formula & symmetry & case & functional & result \\
\hline
AsSe2 & P21 & scheme: MBD, parts: chains & HSE06+MBD (on r2SCAN+rVV10's structures) & interchain E$_b$ (HSE06+MBD) 177 meV/Å \\
zirconium manganese silicide (ZrMnSi) & Pnma & double counting: fixed, bands: pbesol, kelvin: 600 & PBEsol+DMFT at 600 K with a fixed double counting, paramagnetic & paramagnetic DMFT band gap 0.0 eV; max. long-lived local moment m$_z$ (DMFT, PM phase) 2.30 Bohr magnetons; largest DMFT instantaneous on-site magnetic moment (z component) 2.89 Bohr magnetons \\
manganese ruthenium silicide (Mn$_3$RuSi) & R3m & - & r2SCAN & volumetric swelling on nitrogen uptake 27.9 %; avg. E$_{bind}$ per interstitial N atom 0.45 eV; number of N atoms inserted per formula unit 2; energy of the N-filled structure relative to competing phases 342 meV/atom \\
Ca4NiO5 & Immm & - & r2SCAN+U & volumetric mass density 3.86 g/cm³; E$_{compound}$ − E$_{competing}$ phases 70 meV/atom \\